Crystal	Space group	Case	Theory	Remark	Substitution energy [eV]
tetragonal Pt3Al	P4/mbm	Zr atom occupying an Al lattice site (ZrAl), 1 of 8 replaced	vdW-DF-C09	doubtful: it includes the strain energy of another functional's geometry	-1.53
TaS2	R-3m	Bi substituting for S (site 1 of 2), 1 in 16	rev-vdW-DF2	doubtful: it includes the strain energy of another functional's geometry	2.57
Mg4IrZn	I4/m	Au substituting for Ir, 1 in 10	PET-OMAD-S (machine-learned potential)	-	-0.13
MgAl2O4	I41/amd	Se substituting for Mg, 1 in 4	PBEsol	-	7.74